Computed values

crystal  symmetry  functional  K0 [GPa]
GaVC2  P3m1, #156  PET-OMat-S (machine-learned potential)  156